First-principles data

Q: What does rev-vdW-DF2 give for Si-terminated NbSi2(10-12) slab with adsorbed cyclo[CH(SiI)CHCHCHCH]?
A: The shortest adsorbate-to-substrate I–Si bond distance is 3.08 Å, the shortest adsorbate-to-substrate Si–Nb bond distance is 2.61 Å, the shortest silicon-silicon bond from adsorbate to surface is 2.65 Å, the shortest adsorbate-to-substrate C–Si bond distance is 1.94 Å, the shortest adsorbate-to-substrate C–Nb bond distance is 2.77 Å and the d(I–Si) in the adsorbate is 2.61 Å.